First-principles data

MgZr4Co2In4 (P2/m) / r²SCAN / elastic modulus c46: 4.9 GPa
NiMnO2F2 (P2/c) / r2SCAN+U / Néel temperature: 59 K / MFA critical temperature Tc: 122 K / Curie–Weiss temperature: -34 K